Calculated properties

Q: What does DD-PBE0 give for HgMgS2 (R-3m)?
A: The computed minimum direct energy gap is 3.252 eV.

Q: What does DSH give for AlMg2NaS4 (I-42m) (-2.4% biaxial strain parallel to (100))?
A: The computed minimum direct energy gap is 5.589 eV.

Task: estimate the TASK result for AuLi4Br5 (R3m).
Answer: computed minimum direct energy gap 2.336 eV

Q: What does LDA+U give for AlInCdTe4 (I-4)?
A: The computed minimum direct energy gap is 0.987 eV.

Q: What does TPSS give for AlIn4AuTe8 (P-42m) (at the lattice parameters of AgIn4AlTe8)?
A: The computed minimum direct energy gap is 0.442 eV.

Task: estimate the LC-ωPBE result for Ca2SrBaO2S2 (P3m1) (at the lattice parameters of BaSrCd2O2S2).
Answer: computed minimum direct energy gap 9.784 eV

Task: estimate the r2SCAN+SOC result for PdFr2H6 (Fm-3m) (P = 4 GPa).
Answer: computed minimum direct energy gap 3.275 eV

Task: estimate the HSE06 hybrid DFT result for chalcopyrite BeSiN2 (I-42d) (-1% biaxial strain in the (110) plane).
Answer: computed minimum direct energy gap 4.812 eV

Task: estimate the HSE06 hybrid DFT result for BiTlSTe (R3m).
Answer: computed minimum direct energy gap 0.989 eV

Task: estimate the HSE06 hybrid DFT result for TiMgBaSe4 (P4/nbm).
Answer: computed minimum direct energy gap 3.089 eV

Q: What does HSE06 hybrid DFT give for Heusler GaFe2V?
A: The computed minimum direct energy gap is 1.838 eV.

Task: estimate the WC+SOC result for RbCN (Pmmn) (at the lattice parameters of KCN).
Answer: computed minimum direct energy gap 5.227 eV

Q: What does DFT-LDA give for tellurium disulfide (C2) (+1.2% biaxial strain parallel to (100))?
A: The computed minimum direct energy gap is 1.194 eV.

Q: What does mBEEF give for B2NP (P-4m2) (+3% biaxial strain parallel to (110))?
A: The computed minimum direct energy gap is 1.621 eV.

Task: estimate the HSE06 hybrid DFT result for WMgS4 (P2/c) (-3% biaxial strain parallel to (100)).
Answer: computed minimum direct energy gap 0.583 eV, strain energy E_s 13.68 meV atom⁻¹ and half-trace of the in-plane stress tensor (compression negative) -3.615 GPa

Task: estimate the r2SCAN meta-GGA result for TlYSe2 (R-3m).
Answer: computed minimum direct energy gap 2.440 eV